Simulation summary

According to AM05, tetragonal As3 Be4 Cs1 (P4/mmm) has a mean atomic volume of 18.5 Å3/atom.